Computed values

Calculations on a complex of substitutional Te and substitutional Se in diamond cubic Si (space group Fd3̄m) (charge +1, spin 1/2, about C3v symmetry, nucleus: Si with 4 Si at 2.35 to 2.36 Å, 3.68 Å from the atom with the most spin, mean of 6 alike) with DD-PBE0 on HSE06 geometries (remark: probably depends on the cell's size; sensitive to the k-mesh; the isotropic part lacks core polarization) yield an isotropic ²⁹Si hyperfine parameter A_iso of -13.7 MHz and an axial spin-dipolar term b of the ²⁹Si A-tensor (A∥ = a_iso + 2b) of -0.61 MHz.
Calculations on a surface O atom (bonded to 3 La, and to Hf of the adsorbate; 0.7 Å below the adsorbate-free surface's top heavy atom) beside intact adsorbed HfCl4 on hexagonal La₂O₃(0001) hydroxylated to 10.0 OH groups/nm² (coverage 0.83 per nm²) with r²SCAN ΔSCF on r²SCAN+rVV10 geometries (remark: its lab check passed, but had no case like this; one of several forms of this termination; the surface is metastable, as it has a lower form; the substrate's O line converged slowly; a bond of the surface opens) yield an initial-state contribution to the substrate-referenced oxygen 1s binding-energy shift of 0.81 eV.
With ωB97M-V/C-PCM//B3LYP-D4, we obtain for Ge-Si bond oxidation in an aqueous medium with H₂O₂ as the oxidizing agent (SiGe represented by a GeH₂F-SiH₃ cluster) (3 further explicit waters, etchant at 1 mol/L, multistep oxidation) (remark: this method missed its lab check) a G(reactant complex) − G(separated reactants) at 25 °C of 19.8 kJ/mol, a ΔG(INT) vs. separated reactants (bond intact, 25 °C) of 76.8 kJ/mol, a Gibbs energy of the second transition state relative to the separated reactants (Ge-O forms, Ge-Si breaks and O-O breaks, 25 °C) of 111.5 kJ/mol and a Gibbs free energy change from the separated reactants to the product complex at 25 °C of -431.2 kJ/mol.
Calculations on a Cd dopant on a Sn site in rutile SnO₂ (space group P4₂/mnm) (in its lowest form at each charge) with r2SCAN meta-GGA (remark: not checked against measurements) yield a transition level ε(−/2−) measured from the VBM of 0.83 eV, a shift per unit pressure of the (-1/-2) defect level measured from the valence band edge, E_T − E_V of 24 meV/GPa and a rate of change with pressure of E_C − E_T for the (-1/-2) level of 29 meV/GPa.